First-principles data

With LDA, we obtain for delta′-dititanium nitride (+3% biaxial strain in the (001) plane) (remark: doubtful: it includes the strain energy of another functional's geometry) an energy relative to the unstrained cell of 44.70 meV/atom. With MACE-MPA-0 (machine-learned potential), we obtain for FeCoNi₂ (Pmm2, no. 25) (-0.5% uniaxial strain along [001]) an energy relative to the unstrained cell of 0.196 meV/atom and a uniaxial stress, positive in tension of -1.131 GPa. With PET-OMAD-S (machine-learned potential), we obtain for kalsilite (KAlSiO₄) (P6₃, no. 173) (-2% biaxial strain in the (11-20) plane) an energy relative to the unstrained cell of 5.728 meV/atom and a mean in-plane stress, positive in tension of -3.201 GPa. Calculations on KFeCr2O8 (C2/m) (-2% biaxial strain in the (001) plane) with SevenNet-l3i5 (machine-learned potential) yield an energy relative to the unstrained cell of 2.927 meV/atom and a mean in-plane stress, positive in tension of -1.379 GPa. With PET-OMat-S (machine-learned potential), we obtain for a 2D slab of CaCdCl₄ (+3% uniaxial strain in its plane, at right angles to a shortest lattice vector) an energy relative to the unstrained cell of 2.735 meV/atom and a uniaxial stress, positive in tension of 0.629 N/m. Calculations on Al2PSb (R3m) (-2.4% biaxial strain in the (11-20) plane, other dimensions held) with PBEsol yield an energy relative to the unstrained cell of 15.03 meV/atom and a mean in-plane stress, positive in tension of -4.207 GPa. Calculations on Ba2CuCrF8 (Fmmm) (+1.5% biaxial strain in the (100) plane, other dimensions held) with PET-OMat-S (machine-learned potential) yield an energy relative to the unstrained cell of 3.074 meV/atom and a mean in-plane stress, positive in tension of 1.812 GPa. With SevenNet-0+D3(BJ) (machine-learned potential), we obtain for MgCd2HgTe4 (Pm) (-0.75% uniaxial strain along [010]) an energy relative to the unstrained cell of 0.158 meV/atom and a uniaxial stress, positive in tension of -0.192 GPa.